Computed values

In4AlP5 (space group Cm), -1.5% strain applied along the [010] axis / PBEsol / effective mass of electrons 0.08 m_0
WCrO6 (space group Pm) / r²SCAN+rVV10 / effective mass of electrons 1.65 m_0
W3MoS4Se4 (space group Pm), under uniaxial strain of +1.5% in the [010] direction, other dimensions fixed / r²SCAN+rVV10 (remark: doubtful) / effective mass of electrons 0.66 m_0
zinc-blende GaN (space group F-43m), at 3 GPa / PBE / effective mass of electrons 0.15 m_0 [measured: GaN (zincblende, F-43m) at ambient pressure: electron mass = 0.15 m_e]
monoclinic gallium(III) sulfide / PBE+D3(BJ) / effective mass of electrons 0.24 m_0
WMoSe4, freestanding sheet / PBE / effective mass of electrons 0.43 m_0
CaZnAsI (space group Pmm2) / PBE+D3(BJ) / effective mass of electrons 0.21 m_0
In7P5As2 (space group C2), C2-type order, 48% pairs of dissimilar atoms / PBEsol (remark: doubtful: the gap is so narrow that the bands may be inverted) / effective mass of electrons 0.02 m_0
Li4NH (space group I41/a), +2% biaxial strain in the (100) plane, other dimensions held / PBEsol / effective mass of electrons 0.47 m_0
W3MoS2Se6 (space group P3m1), +2.4% uniaxial strain along [11-20] / rev-vdW-DF2 (remark: doubtful) / effective mass of electrons 0.58 m_0
cesium lead bromide (CsPbBr3) (space group Pm-3m), fixed CsHgBr3 cell / LAK / effective mass of electrons 0.19 m_0
H2HfMoO6 (space group R-3) / PBE / effective mass of electrons 0.68 m_0
SnSiC2 (space group P3m1), biaxial ε_∥ = +2.4%, (0001) plane / PBEsol / effective mass of electrons 0.37 m_0
sodium orthovanadate (Na3VO4) (space group I-42m) / RPBE+U / effective mass of electrons 2.54 m_0
B6N5P (space group R3) / PBEsol / effective mass of electrons 0.41 m_0
In5AlP6 (space group P-4m2), +1.2% strain applied along the [001] axis / PBE / effective mass of electrons 0.07 m_0
Ge3SiO8 (space group P2/m), biaxial ε_∥ = +1.6%, (010) plane / PBEsol / effective mass of electrons 0.27 m_0
NaInTe2 (space group I4/mcm), under 1 GPa / PBE+D3(BJ) / effective mass of electrons 0.20 m_0
moganite (SiO2) (space group C2/c), +1% uniaxial strain along [001] / mBJ / effective mass of electrons 0.57 m_0 [measured: SiO2 (amorphous): electron mass = 0.5 m_e (film, tunnelling effective mass, thermally grown thin oxide, Fowler-Nordheim tunnelling)]
Pb2ZrSnO6 (space group Amm2), ε_biax = +2% in the (001) plane, all other strains zero / PBEsol / effective mass of electrons 0.35 m_0
Na2GaAlO4 (space group C2/m) / PBEsol / effective mass of electrons 0.34 m_0
Al4P3As (space group R3m), under uniaxial strain of +1% in the [11-20] direction, other dimensions fixed / PBEsol (remark: doubtful) / effective mass of electrons 0.33 m_0
rocksalt lead selenide (space group Fm-3m) / PBE / effective mass of electrons 0.13 m_0 [measured: electron mass = 0.3 m_e (average weighted mass)]
GaScAl2O6 (space group I-42m) / PBE / effective mass of electrons 0.72 m_0
silver aluminum sulfide (AgAlS2) (space group P3m1), +1% strain applied along the [1-100] axis / r2SCAN / effective mass of electrons 0.22 m_0
Al3PAsSb (space group Cm) / MS2 / effective mass of electrons 0.33 m_0
GeSi2 (space group Cm), +1.6% strain applied along the [010] axis / GFN1-xTB (tight binding) (remark: doubtful) / effective mass of electrons 0.36 m_0
calcium carbonate (CaCO3) (space group Pnma), ε_biax = +2.4% in the (001) plane, all other strains zero / SCAN / effective mass of electrons 1.20 m_0
Zr4S7Se (space group Pm) / PBE+D3(BJ) (remark: doubtful) / effective mass of electrons 0.58 m_0
In4Ga4S3Se5 (space group P3m1), +6.75% shear strain between [1-100] and [0001] / PBE+D3 (remark: doubtful: the cell's symmetry or starting geometry may have kept it from a lower structure) / effective mass of electrons 0.13 m_0
In2AlP2Sb (space group Imm2), -1% strain applied along the [001] axis / PBEsol / effective mass of electrons 0.06 m_0
CdZnSe2 (space group P-3m1), fixed CdZnTe2 cell / r²SCAN+rVV10 / effective mass of electrons 0.17 m_0